Simulation summary

According to r2SCAN meta-GGA, S impurity at the bcc Mo Σ7 (321)[-111] symmetric tilt GB (substituting for Mo 1.8 Å from the boundary plane, one solute atom per 0.93 nm²) (remark: this method missed its lab check) has an E_seg relative to a substitutional site in bulk Mo (negative if bound) of -1.81 eV.